r²SCAN with HSE06 band edges gives fluorine incorporated on the oxygen sublattice (FO) in dolomite-type barium titanium borate (space group R3̄) (Δμ at the growth limit of lowest defect ΔH_f) (remark: further charges may be stable; The perfect crystal gains by a distortion that a defect or a carrier set off in another calculation, so it is probably unstable at 0 K, and these numbers are for the undistorted form) an E_f(q = +1, E_F = E_VBM) of -2.34 eV and an E_f(q = 0, E_F = E_VBM) of 0.89 eV.